DFT results

We ran HSE06 on the (Mg_B–O_N) defect complex in h-boron nitride (at the measured lattice, charge -1, spin 1/2, about Cs symmetry, nucleus: N with 3 B at 1.45 to 1.50 Å, 4.05 Å from the atom with the most spin, mean of 2 alike) and found that its ¹⁴N A-tensor eigenvalue of smallest magnitude is 1.02 MHz, its intermediate-magnitude principal value of the ¹⁴N hyperfine tensor is 1.04 MHz, its principal ¹⁴N hyperfine coupling constant of largest magnitude is 1.57 MHz and its core spin-polarisation contribution to the ¹⁴N Fermi contact term is -0.04 MHz.